amorphous InGaZnO4, O atom (bonded to 2 In and 1 Ga; 2.90 Å from the defect) at an O vacancy holding one H (charge +1; as H on metal; the missing O was bonded to 1 In, 2 Ga and 1 Zn; nearest metals Ga at 1.8 Å, Zn at 2.1 Å, In at 2.3 Å, Ga at 2.3 Å and Ga at 3.4 Å)
functional: r²SCAN
remark: not checked against measurements; a learned potential made the glass; without the cell's charged background, about 0.2 eV higher per unit of positive charge; with the core hole its sign may differ
initial-state O 1s binding-energy shift (relative to its element's mean in the defect-free film): -0.09 eV
initial-state O 1s binding-energy shift (relative to the same atom without the defect): 0.07 eV